ordered Hf₀.₅Ti₀.₅PdCuAl [P4̄m2, tetragonal]
functional: PBEsol
remark: without LO-TO splitting
highest optical phonon frequency at Γ: 296 cm-1

InLaLi₄ [Cmmm, orthorhombic]
functional: PET-OMAD-S (machine-learned potential)
atomic volume: 22 Å³/atom